DFT results

Crystal  Space group  Case  Functional  Remark  Result
β-Si3N4(0001) with 6.0 NH2 and 6.0 NH per nm²  -  Si atom (in C4H12N2Si; bonded to 2 N, and to N of the surface) of the adsorbed product of the step N-SiH(NMe2)2* + H → N-Si(NMe2)2* + H2 (earlier: SiH(NMe2)3 binds at N-H and loses NMe2 as HNMe2), coverage 0.67 per nm²  r2SCAN ΔSCF on r2SCAN+rVV10 geometries  not checked against measurements; the product may have lower forms  Si 2p3/2 core-electron binding-energy shift relative to Si with H and 3 N neighbours in gas-phase SiH(NMe2)3 -1.43 eV; initial-state part of the Si 2p3/2 shift (relative to Si bonded to H and 3 N in gaseous SiH(NMe2)3) -0.06 eV; final-state (screening) part of the Si 2p3/2 shift (relative to Si bonded to H and 3 N in gaseous SiH(NMe2)3) -1.37 eV
a single C adatom on bare ZrN(100)  -  -  rev-vdW-DF2  not checked against measurements; the program warned about an electronic state  atomic adsorption energy with respect to the isolated atom (negative means binding) -6.233 eV
aqueous cleavage of the Si-Sb bond of Si(OH)3-SbH2 (a cluster model of antimony-doped silicon) by water  -  associative route in pure H₂O, 3 explicit waters in addition to the reactants  ωB97M-V/C-PCM//B3LYP-D4  this method missed its lab check  effective activation Gibbs energy at 25 °C (maximum rise above the lowest preceding minimum, reactants included) 58.6 kJ/mol; log10 of the per-bond transition state theory rate in s⁻¹ at 25 °C in pure H2O 2.5
La2O3(0001) (hexagonal, hydroxylated, 10.0 OH/nm²)  -  O atom (bonded to C, and to La of the surface; accepting an H bond from O) of intact adsorbed acetylacetone (enol), surface coverage 0.83 nm⁻²  r2SCAN ΔSCF on r2SCAN+rVV10 geometries  not checked against measurements; one of several forms of this termination; the surface is metastable, as it has a lower form; at best metastable, as a reacted form is lower; a bond of the surface opens; a little less sure, as it converged slowly  O 1s binding energy shift relative to O bonded to C in gas-phase acetylacetone -2.77 eV; ΔBE_fs(O 1s) relative to O bonded to C in gas-phase Hacac -1.30 eV
4H-SiC  No. 186  F_C–V_C complex, kk configuration on C sites, total magnetic moment 1 μ_B for q = 0 and 0 μ_B for q = -1  HSE06  -  (0/-) thermodynamic transition level above the valence band edge 2.20 eV; (0/-) thermodynamic transition level below the conduction band edge 0.94 eV
Hf1 O2  No. 29  C_O–Si_Hf complex, charge +1, spin 1/2, on the O site with 4 Hf at a mean 2.18 Å, about C1 symmetry, nucleus: Hf with 7 O at 2.01 to 2.36 Å, 3.23 Å from the atom with the most spin  DD-PBE0 on HSE06 geometries  the electron may be partly the host's own; the isotropic part lacks core polarization  isotropic hyperfine coupling constant of ¹⁷⁷Hf 13.7 MHz; axial part (A∥ − A_iso)/2 of the ¹⁷⁷Hf hyperfine tensor 1.80 MHz
gaseous Ru(SiH2ClO)ClF4  -  -  ωB97M-V//ωB97X-D3(BJ)  spin-contaminated; a species has a lower, rearranged form  GS spin multiplicity 3
substitutionally Ce-doped MgZnO2 (Pmc21, 12.5% of Mg sites, 2.6×10²¹ cm⁻³)  -  long-range-ordered alloy, regularly spaced neutral dopants, constrained to the pristine r2SCAN cell, no SO coupling  TASK on r2SCAN geometries  the same calculation in HSE06 missed its lab check  rigid-band optical effective mass of the undoped host along the a axis at the same electron density 0.585 mₑ; optical mass for E ∥ b in the rigid-band model of the undoped crystal at matched electron density 0.621 mₑ; c-axis electron conductivity mass of the pristine host under equivalent rigid-band n-type doping 0.593 mₑ
N adatom on bare TiC(100)  -  -  transition-state theory on RPBE with r2SCAN+rVV10's prefactor  the same calculation in r2SCAN+rVV10 missed its lab check on barriers  hop frequency per pathway in the easiest direction at 25 °C 0.13 s⁻¹; hop frequency per pathway in the easiest direction at 100 °C 67 s⁻¹; hop frequency per pathway in the easiest direction at 250 °C 89000 s⁻¹; hop frequency per pathway in the easiest direction at 400 °C 4.9e+06 s⁻¹
Ru1 Ti1  No. 221  vacancy-mediated Zr diffusion, replacing titanium, with a titanium-site vacancy as its partner  RPBE on r2SCAN geometries  the same calculation in r2SCAN missed its lab check; an upper bound  diffusion activation energy at constant vacancy concentration 2.30 eV
zinc-blende InSb  F-43m  interstitial Pd, in the growth that favours it most, with chemical potentials relative to the elements of -0.9 eV for Pd  r2SCAN+rVV10 with HSE06 band edges  an unsure finite-size correction; a lower state may be missing; not checked against measurements  formation energy E_f of the defect with charge 0 for a Fermi level at the top of the valence band 1.35 eV; formation energy (E_F = E_g/2) 1.35 eV
interstitial O near the interface of amorphous SiO2 on amorphous InGaZnO4  -  5.1 Å into the amorphous InGaZnO4 from interface 1, bonded to 1 O at charge +2, bonded to 1 Ga + 1 In + 1 Zn at charge 0  HSE06  one site in one model; a metastable level; the glass itself may hold the carrier; includes a wider rearrangement of the stack; not converged with the cell's size; its depth differs with its charge; this method missed its lab check  thermodynamic charge-state transition energy (+2/+1) measured from the valence band top of amorphous InGaZnO4 1.89 eV; E_c − E(+2/+1), amorphous InGaZnO4 0.73 eV; thermodynamic charge-state transition energy (+2/+1) measured from the valence band top of amorphous SiO2 2.26 eV; E_c − E(+2/+1), amorphous SiO2 5.21 eV